{"formula": "underdense amorphous InGaZnO₄ of density 5.53 g/cm³", "case": "O atom (bonded to 2 Ga and 1 Zn; 3.86 Å from the defect) at interstitial H (charge -1; as a hydroxyl; nearest metals Zn at 2.6 Å, In at 2.8 Å, Ga at 2.9 Å, Ga at 2.9 Å and In at 3.1 Å)", "xc": "r²SCAN", "remark": "such values missed their lab check; a learned potential made the glass; it may ionize in a larger cell; metals trap two of the electrons, and in HSE06 such forms are almost never as stable as charge +1; the sign means little, as η is near 1", "¹⁷O quadrupole coupling C_Q (eQV_zz/h) [MHz]": -5.54, "electric field gradient asymmetry parameter": 0.94}